Calculated properties

vdW-DF3-opt2 run on rhombohedral ThNF (thorium nitride fluoride) (R3̄m, no. 166) finished: volume per atom = 15.6 Å3/atom
DFT-r2SCAN run on triclinic MoK₄O₅ (P1̄, no. 2) finished: E_form = -2.00 eV atom⁻¹
VASP (PBEsol) run on Si_(1−x)Ge_x (x = 41%) doped with 10^20 cm⁻³ Ga and grown at 500 °C (remark: an upper limit) finished: log10 of the compensating charge concentration in cm⁻³ = 12
DFT-r2SCAN run on Ba2AlSbO6 (Fm-3m) finished: volume per atom = 12.7 Å3/atom
r2SCAN+D4 run on orthorhombic ZnSbO₂Br(010) surface (Cmcm, no. 63) finished: ionization potential (IP) = 7.62 eV
DFT-r2SCAN run on orthorhombic TiYNaO₄ (Pnma, no. 62) finished: E_form = -3.26 eV atom⁻¹
DFT-r2SCAN run on monoclinic Pt₃Pd₄Ni₂V (P2/m, no. 10) finished: maximum atomic magnetic moment μ_max = 0.99 μB, magnetization = 0.25 T, modulus of the electron spin polarization P(E_F) = 32 %, energy of the lowest non-ferromagnetic order relative to the ferromagnetic state = 5 meV per magnetic atom
r2SCAN+rVV10 run on hexagonal CuMg₂Sr₂P₃ (P6₃/mmc, no. 194) finished: volume per atom = 22.0 Å3/atom
DFT-PBE run on CrB-type niobium monoboride finished: net spin moment = 0.00 Bohr magnetons per atom
PBE bands matched to HSE06, with golden-rule ionisation and PBE phonon scattering in an energy-diffusion equation run on 0.5 µm Ga₄AsP₃ film with a doping density of 1 × 10^15 cm^-3 finished: field strength for a hole impact ionisation rate of 10⁴ per cm = 0.443 MV/cm
DFT-PBE run on tetragonal Au₂SrGe₂(103) surface (I4/mmm, no. 139) finished: surface energy = 0.54 J/m2
DFT-r2SCAN run on cubic Ir₃Rh (Pm3̄m, no. 221) finished: E_form = -0.01 eV atom⁻¹
DFT-r2SCAN run on CsCl-type PtHf(110) surface finished: vacuum work function = 3.92 eV
DFT-r2SCAN run on tetragonal TiGeSe (P4/nmm, no. 129) finished: volume per atom = 17.1 Å3/atom
DFT-r2SCAN run on tetragonal Al₂BaGe₂(105) surface (I4/mmm, no. 139) finished: surface energy = 0.71 J/m2
DFT-r2SCAN run on tetragonal Ir₂KAs₂ (I4/mmm, no. 139) finished: E_form = -0.54 eV atom⁻¹
DFT-HSE06 run on cadmium metagermanate ilmenite finished: E_form = -1.48 eV atom⁻¹
HSE06+D3 run on orthorhombic InOCl (indium oxychloride) (Pmmn, no. 59) finished: volume per atom = 19.0 Å3/atom
Our DFT code (PBEsol) run on ZrO2: monoclinic ZrO2 with 3 O removed, in charge state +1, structure 9c2dfb finished: energy difference ΔE with respect to the starting configuration = -0.24 eV
the study of a defect (r2SCAN+rVV10, against HSE06's band edges) run on tetragonal Ag₂HgI₄ (silver tetraiodomercurate) (I4̄, no. 82), hydrogen interstitial (Hᵢ) finished: E_form (mid-gap Fermi level, growth conditions favoring the defect) = 1.85 eV
DFT-r2SCAN run on monoclinic Sn₃CuRu₂Nb₃(201̄) surface (Cc, no. 9) (remark: may be polar) finished: surface energy = 1.93 J/m2
DFT-r2SCAN run on CsCl-type GaIr (Pm3̄m, no. 221) finished: compression modulus = 246 GPa
VASP (PBEsol with hybrid band edges) run on magnesium-doped BP containing 35 mol% BAs, with a dopant concentration of 10^18.5 cm⁻³, after growth in 10^−1 bar of hydrogen at 700 °C and anion share 0 followed by annealing at 600 °C finished: base-10 logarithm of the hole concentration per cm³ = 15.02, acceptor binding energy = 0.160 eV, log10 of the compensating charge concentration in cm⁻³ = 18.02, chemical-potential supersaturation = 3.39 eV
r2SCAN+rVV10 run on monoclinic K₂PtN₃O₆Cl₃ (P2₁/m, no. 11) finished: E_form = -0.93 eV atom⁻¹
Our DFT code (PBE-D4) run on Cd(pyrazine)(triazine)NbOF5 at +2% strain finished: limiting pore aperture = 4.28 Å, CO₂ binding energy = 39.6 kJ/mol, C₂H₂ binding energy = 39.4 kJ/mol, Xe binding energy = 35.7 kJ/mol
VASP (PBEsol) run on AlN, doped with 10^17.9 cm⁻³ Mg, grown at 900 °C with anion share 1 and 10^0 bar of hydrogen, annealed at 850 °C (remark: hydrogen from H2 or its compound with the anion, whichever gives it the lower chemical potential) finished: acceptor binding energy = 0.253 eV
G0W0 with the Wannier-Mott model (from r2SCAN) run on trigonal SnMgI₄ (P3̄m1, no. 164) finished: lowest G₀W₀-BSE excitation energy at Q = 0 = 2.96 eV
RPBE run on Pt/Rh/Pd(111) (ε = +1.5%) finished: d-band center ε_d = -2.27 eV, lowest ΔE for place exchange with the second layer = 0.20 eV, upward shift of OH from the scaling line = 0.19 eV
r2SCAN+rVV10 run on tetragonal ZrGeAs (P4/nmm, no. 129) finished: net spin moment = 0.00 Bohr magnetons per atom
a learned potential, on slabs that it relaxed and DFT didn't run on tetragonal Ir₅Ca₂B₂As (P4/mbm, no. 127) finished: average surface energy of the equilibrium crystal shape from slabs relaxed with a machine-learned potential rather than DFT = 1.76 J/m2, Wulff area fraction of the main facet family from slabs relaxed with a machine-learning potential but not with DFT = 35 %, Wulff shape flatness (MLIP-relaxed slabs, no DFT relaxation) = 1.13, equilibrium crystal shape (ECS) elongation from MLFF-relaxed slabs without DFT relaxation = 1, Wulff shape sphericity (MLIP-relaxed slabs, no DFT relaxation) = 0.95
DFT-r2SCAN run on half-Heusler MgNiSb (F-43m) finished: density = 6.19 g/cm^3, energy above the convex hull of competing phases = -50 meV per atom, crystal binding energy relative to isolated atoms = 3.41 eV atom⁻¹, DOS(E_F) = 0.48 per eV per atom
r2SCAN+rVV10 run on triclinic Cu₃BiTl₂Se₄ (P1̄, no. 2) finished: net spin moment = 0.00 Bohr magnetons per atom